Computed values

Formula & Case & Method & QTAIM charge of the Ni atom [e] & Total net charge on the ligands (Bader) [e] & Ni atom outward displacement [Å] & Shortest Ni–surface bond length [Å] & Number of surface bonds retained by the Ni atom \\
\hline
NiCl2(10-14) with an extra NiCl2 formula unit & added Ni atom (originally bonded to 4 Cl) carrying 2 NH3, in-plane supercell area: 1.44 nm2 & r²SCAN+rVV10 & 1.14 & 0.24 & 0.55 & 2.32 & 3 \\